crystal  space group  system  functional  remark  formation energy [eV]
hexagonal HfWN$_{2}$  P$\bar{6}$m2, hexagonal  neutral tungsten vacancy ($\mathrm{V_{W}}$), vs. pure elements, 36 atoms/cell  DFT (PBE)  -  -0.77
Pb2SnTiO6  P4mm  neutral Li interstitial, 30-atom cell, from the pure elements  DFT (PBEsol)  -  0.02
monoclinic MgSn$_{3}$Zn$_{2}$O$_{6}$  Pm, monoclinic  neutral oxygen self-interstitial ($\mathrm{O_{i}}$), vs. pure elements, 24 atoms/cell  PBE+D3(BJ)  -  -2.99
Si7Ge6Sn  Cm  neutral H interstitial, 42-atom cell, from the pure elements  AM05  doubtful: it includes the strain energy of another functional's geometry  1.38